Calculated properties

Compound; Symmetry; Case; Functional; Remark; Specific surface energy [J m⁻²]
BaAl2Ge2 (barium aluminum germanide); No. 139; (001) face, another cut; r2SCAN meta-GGA; -; 1.1
Ge5AsTe4 (101) surface; No. 139; -; r²SCAN+rVV10; -; 0.4
Au3Ag3Ge4Si6P12 (21-31) surface; No. 160; -; r2SCAN meta-GGA; may be polar; 1.0
TaZn3; Pm-3m; (310) surface; r2SCAN meta-GGA; -; 2.2
PbTe3 (lead telluride); No. 123; (110) face; r²SCAN+rVV10; -; 0.3
NaCu3S2 (sodium copper sulfide); No. 166; (0001) face; r²SCAN+rVV10; may be polar; 0.7
Fe3Ni3B2 (iron nickel boride); No. 4; (10-2) face; r2SCAN meta-GGA; -; 2.6
CuMn3N4; I4/mmm; (105) surface; r2SCAN meta-GGA; -; 1.2
Be3LiNOF8 (01-12) surface; No. 146; -; r²SCAN+D3; perhaps lowered by a distortion; 0.3
ordered Mg0.2Zn0.8S (312) surface; No. 82; -; r²SCAN+rVV10; -; 0.7
KPbAs (potassium lead arsenide); No. 62; (103) face; r²SCAN+rVV10; -; 0.4
ordered MgSe0.5S0.5 (10-17) surface; No. 166; -; r²SCAN+rVV10; may be polar; 1.0
TiSn6O8 (titanium tin oxide); No. 14; (100) face; r2SCAN meta-GGA; -; 0.1
Os3Sc3Ge2Si (11-21) surface; No. 189; -; r2SCAN meta-GGA; -; 2.1
GaCd2Ag2AsSe6 (021) surface; No. 8; -; r2SCAN meta-GGA; perhaps lowered by a distortion; 0.3
Na2O2; P-62m; (10-11) surface; r2SCAN meta-GGA; -; 0.7
Sr4Ga10Sn13; I-43m; (110) surface; r2SCAN meta-GGA; -; 0.6
La2MgC4; P4/mbm; (102) surface; r2SCAN meta-GGA; -; 1.2
NaAlSi6OC4N14 (001) surface; No. 4; -; r2SCAN meta-GGA; -; 0.9
Hf3O (hafnium oxide); No. 167; (21-31) face; r2SCAN meta-GGA; -; 2.2
Mn2FeC (manganese iron carbide); No. 14; (101) face; r2SCAN meta-GGA; -; 1.8
PbS3 (lead sulfide); No. 11; (101) face; r²SCAN+rVV10; -; 0.3
Sc3Hf4N8; C2/m; (001) surface; r2SCAN meta-GGA; -; 1.4
Cd2Sn2SbP3; C2; (201) surface; r²SCAN+rVV10; -; 0.7